Computed values

When a (110) film of YInBi2 (about 9 Å thick, with Sc for the outermost Y) is calculated with HSE06, the work function φ is 3.97 eV.

When Cd substituting for Na (site 2 of 2) in Na2TaBiO6 [R3] (1 in 8) is calculated with BLYP, the substitutional energy is 1.02 eV.

We ran PET-OMAD-S (machine-learned potential) on a SrAuAs(110) slab [I4_1md] (4.6 Å film) and found that its surface energy γ is 0.67 J/m².

We ran SCAN+rVV10 on a Sn dopant on a Co site in Ca3ScCoO6 [R-3c] (1 in 4) and found that its total magnetization of the cell is 1 μ_B and its maximum spin magnetic moment on a single atom is 0.528 μ_B.